Computed values

According to r2SCAN, MAX-phase CGaTa2 (+1% biaxial strain parallel to (0001)) has a (0001) out-of-plane strain of -1.033 %.